Cu1 Ga1 I4 in I-4, P = 0.5 GPa by GGA-PBEsol (remark: without LO-TO splitting) → highest phonon wavenumber at q = 0 (without LO–TO splitting) 212 cm-1